Computed values

an alpha-zirconium monosilicide(0 1 0) slab (7.5 Å thick film) was studied in DFT (PBEsol), where its surface energy γ equals 2.04 J/m².
The (010) surface of LaBa2TaO6 (C2/m) (9.1 Å film) was studied in MACE-MPA-0 (machine-learned potential), where its surface energy γ equals 1.14 J/m².
a GaAl2As3(1 0 0) slab (I-4m2) (6.1 Å thick film) was studied in MACE-MPA-0 (machine-learned potential), where its surface energy γ equals 0.63 J/m².
a HfSiS(1 0 0) slab (P4/nmm) (5.3 Å thick film) was studied in DFT (PBEsol), where its surface energy γ equals 1.95 J/m².
When ZnSe (F-43m) is measured, the surface energy is 0.6 J/m² ((110) face, fracture energy, fracture experiments). Within CHGNet 0.3.0 (machine-learned potential), a 2H-zinc selenide(10-10) slab (10.5 Å thick film) is found to have a surface energy γ of 0.27 J/m².
a RuWO5(0 1 0) slab (Amm2) (9.8 Å thick film) was studied in DFT (PBEsol), where its surface energy γ equals 0.95 J/m².
Within DFT (PBEsol), the (100) surface of NbPSe (Immm) (8.6 Å film) is found to have a surface energy γ of 1.46 J/m².
a distrontium silicide(0 1 0) slab (Pnma) (10.2 Å thick film) was studied in DFT (PBEsol), where its surface energy γ equals 0.66 J/m².
The (11-20) surface of InBAs2 (R3m) (7.6 Å film) was studied in PET-MAD-S 1.6 (machine-learned potential), where its surface energy γ equals 0.26 J/m².
a Si3C(11-20) slab (P3m1) (5.1 Å thick film) was studied in DFT (PBEsol), where its surface energy γ equals 1.05 J/m².
Within PET-OMat-S (machine-learned potential), the (010) surface of Co3Al4 (Cm) (4.1 Å film) is found to have a surface energy γ of 1.97 J/m².
Within DFT (LDA), a LaNiSi2(0 0 1) slab (Cmcm) (6.1 Å thick film) (remark: doubtful: it includes the strain energy of another functional's geometry) is found to have a surface energy γ of 1.66 J/m².
Within MACE-MPA-0 (machine-learned potential), a Li4GeSiS6(0 1 0) slab (Cm) (5.9 Å thick film) is found to have a surface energy γ of 0.29 J/m².
The (001) surface of beta-WB (Cmcm) (10.9 Å film) was studied in DFT (PBE), where its surface energy γ equals 3.44 J/m².
Within DFT (PBE), the (100) surface of ScB2N3 (C2/m) (10.6 Å film) is found to have a surface energy γ of 0.25 J/m².
Within DFT (PBEsol), a rocksalt indium nitride(0 0 1) slab (Fm-3m) (20.9 Å thick film) is found to have a surface energy γ of 0.93 J/m².
an Al5InN6(10-10) slab (P31m) (4.8 Å thick film) was studied in DFT (r2SCAN) (remark: doubtful: it includes the strain energy of another functional's geometry), where its surface energy γ equals 2.41 J/m².
Within WC, a BaSnGe2(0 0 1) slab (Cmcm) (10.4 Å thick film) (remark: doubtful: it includes the strain energy of another functional's geometry) is found to have a surface energy γ of 0.43 J/m².
a B2 CoFe(1 1 0) slab (Pm-3m) (11.9 Å thick film) was studied in SevenNet-0 (machine-learned potential), where its surface energy γ equals 1.99 J/m².
Within DFT (PBEsol), an In3AsSb2(1 0 0) slab (I-4m2) (9.0 Å thick film) is found to have a surface energy γ of 0.45 J/m².
In the lab, Mo (bcc, Im-3m) shows a mean surface energy of 2.2 J/m². a bcc molybdenum(1 1 1) slab (7.3 Å thick film) was studied in spline MEAM (force field), where its surface energy γ equals 3.22 J/m².
Within MACE-MPA-0 (machine-learned potential), an ordered In0.5Al0.5P(0 1 0) slab (Cm) (4.0 Å thick film) is found to have a surface energy γ of 0.55 J/m².
In the lab, GaP (zinc-blende, F-43m) shows a surface energy of 1.9 J/m² ((110) face). a wurtzite gallium phosphide(10-10) slab (6.6 Å thick film) was studied in DFT (PBEsol), where its surface energy γ equals 0.73 J/m².
a pyrite-type CdS2(0 0 1) slab (9.4 Å thick film) was studied in PBE+rVV10L (remark: doubtful: it includes the strain energy of another functional's geometry), where its surface energy γ equals 0.38 J/m².
Within rev-vdW-DF2, a FeB-type titanium monosilicide(0 0 1) slab (9.9 Å thick film) (remark: doubtful: it includes the strain energy of another functional's geometry) is found to have a surface energy γ of 2.68 J/m².
Within RPBE, an YSc2InN4(1 0 0) slab (I4/mmm) (11.6 Å thick film) (remark: doubtful: it includes the strain energy of another functional's geometry) is found to have a surface energy γ of 0.75 J/m².
Within PET-OMAD-S (machine-learned potential), the (001) surface of W2MoSi6 (C222) (19.9 Å film) is found to have a surface energy γ of 1.89 J/m².
The (11-20) surface of W2Ag (P-3m1) (9.3 Å film) was studied in DFT (r2SCAN) (remark: doubtful: it includes the strain energy of another functional's geometry), where its surface energy γ equals 2.45 J/m².
Within SevenNet-0+D3(BJ) (machine-learned potential), the (11-20) surface of α-LiAlO2 (R-3m) (5.6 Å film) is found to have a surface energy γ of 2.32 J/m².
Within PET-OMat-S (machine-learned potential), a Ni3Sn2Bi2(0 0 1) slab (C2/m) (5.2 Å thick film) is found to have a surface energy γ of 0.52 J/m².
a Sr3CrN3(0001) slab (P63/m) (7.8 Å thick film) was studied in PET-OMat-S (machine-learned potential), where its surface energy γ equals 0.47 J/m².
The (010) surface of TiAl2 (Cmmm) (18.2 Å film) was studied in DFT (r2SCAN), where its surface energy γ equals 1.70 J/m².